Computed values

* monoclinic Al4InP3Sb2 [Cm, monoclinic], As substitutional on P (AsP) (site 3 of 3), 1 of 9 replaced: PBEsol ΔE_sub 0.19 eV
* rhombohedral Fe3Te4 [R-3, rhombohedral], Cl substitutional on Te (ClTe) (3-fold site), 1 of 16 replaced: r2SCAN ΔE_sub -0.92 eV
* monoclinic RaS2 [C2/c, monoclinic], O substitutional on S (OS), 1 of 16 replaced: PBEsol ΔE_sub -0.58 eV
* monoclinic PtK2Te2 [C2/m, monoclinic], P substitutional on Te (PTe), 1 of 14 replaced: HSE06 (remark: doubtful: it includes the strain energy of another functional's geometry) ΔE_sub 1.45 eV
* hexagonal InPd2Sb [P-6m2, hexagonal], Ga substitutional on Sb (GaSb), 1 of 8 replaced: LDA (remark: doubtful: it includes the strain energy of another functional's geometry) ΔE_sub 0.11 eV
* rhombohedral Zn5Mg3O8 [R3m, rhombohedral], Y substitutional on Mg (YMg) (site 3 of 3), 1 of 9 replaced: HSE06 ΔE_sub 0.08 eV
* tetragonal La2MgSi2 [P4/mbm, tetragonal], Ba substitutional on La (BaLa), 1 of 12 replaced: BEEF-vdW (remark: doubtful: it includes the strain energy of another functional's geometry) ΔE_sub 1.27 eV
* cubic TaTi3N [Pm-3m, cubic], S substitutional on N (SN), 1 of 8 replaced: r2SCAN-L (remark: doubtful: it includes the strain energy of another functional's geometry) ΔE_sub 2.14 eV
* trigonal Pt2TiSSe5 [P3m1, trigonal], I substitutional on S (IS), 1 of 4 replaced: rev-vdW-DF2 (remark: doubtful: it includes the strain energy of another functional's geometry) ΔE_sub 0.84 eV
* hexagonal Ir6CrV [P-6m2, hexagonal], Co substitutional on Ir (Co_Ir) (site 2 of 2), 1 of 18 replaced: HSE06 ΔE_sub 1.35 eV
* Cd2ZnSeTe2 [P3m1], S substituting for Te (site 3 of 4), 1 in 16: TM (remark: doubtful: it includes the strain energy of another functional's geometry) ΔE_sub -0.60 eV
* orthorhombic Ga4AgIr3Sr2 [C222, orthorhombic], Hg substitutional on Ga (HgGa) (site 3 of 3), 1 of 12 replaced: PBEsol ΔE_sub 1.08 eV
* Sr2GeSe4 [Ama2], Cl substituting for Se (3-fold site), 1 in 16: r2SCAN ΔE_sub -0.25 eV
* Zr2Nb3Fe [R-3m], Mo substituting for Fe, 1 in 4: PET-OMat-S (machine-learned potential) ΔE_sub 0.05 eV
* tetragonal Bi3La4Te [I4/mmm, tetragonal], Ge substitutional on Bi (GeBi) (site 1 of 2), 1 of 12 replaced: HSE06 ΔE_sub 0.50 eV
* triclinic Cd6S4SeTe [P1, triclinic], In substitutional on Cd (InCd) (next to 2 S, 1 Se and 1 Te), 1 of 12 replaced: mBEEF (remark: doubtful: it includes the strain energy of another functional's geometry) ΔE_sub 1.03 eV